{"compound": "Mn4GeSi", "space_group": "P4mm", "method": "DFT-r2SCAN", "volume [Å³ per atom]": 14}
{"compound": "ScB3C3", "space_group": "Pmm2", "method": "DFT-r2SCAN", "volume [Å³ per atom]": 10}
{"compound": "Os3Ir2ZnSi4", "space_group": "R-3m", "method": "DFT-r2SCAN", "volume [Å³ per atom]": 13}
{"compound": "LuGeSe3", "space_group": "P-31c", "method": "HSE06+D3", "volume [Å³ per atom]": 25}
{"compound": "RbGa2Al5O2N6", "space_group": "Cmc21", "method": "r²SCAN+rVV10", "volume [Å³ per atom]": 12}
{"compound": "Na2CdSiSe4", "space_group": "P-421m", "method": "DFT-r2SCAN", "volume [Å³ per atom]": 28}
{"compound": "Ir4GaB3", "space_group": "Pmmm", "system": "no spin", "method": "DFT-r2SCAN", "volume [Å³ per atom]": 12}
{"compound": "LaMoSbO6", "space_group": "P-1", "method": "DFT-r2SCAN", "volume [Å³ per atom]": 14}
{"compound": "YPt4Zn", "space_group": "F-43m", "method": "DFT-PBEsol", "volume [Å³ per atom]": 17}
{"compound": "Ti6Nb21C26", "space_group": "Fm-3m", "method": "DFT-r2SCAN", "volume [Å³ per atom]": 11}
{"compound": "Al5O6", "space_group": "C2/m", "method": "DFT-r2SCAN", "volume [Å³ per atom]": 11}
{"compound": "PdSn3V16O48", "space_group": "P2", "method": "DFT-r2SCAN", "volume [Å³ per atom]": 15}